First-principles data

We ran r2SCAN+D3(BJ) on an aluminum dopant on a selenium site (site 2 of 3) in HfSe3 in P21/m (1 in every 24 substituted) (remark: doubtful) and found that its ΔE_sub is 0.17 eV.
When the CaYPd4Al2 (11-20) surface in P-6m2 (t_film = 6.5 Å) is calculated with hybrid DFT (HSE06), the theoretical E_gap is 0.00 eV.
We ran DFT (r2SCAN) on a tellurium dopant on an antimony site (10-fold site) in RbKAuSb in Amm2 (1 in every 8 substituted) (remark: doubtful) and found that its length of lattice vector a is 6.746 Å, its lattice parameter c is 7.991 Å, its ⟨d_NN⟩ (dopant site, 2-fold coordination) is 2.963 Å and its change in average atomic volume is -0.042 %.
When the (110) surface of CdHgS2 in I-42d (8.3 Å film) is calculated with Stillinger-Weber (force field), the E_surf is 0.79 J/m2.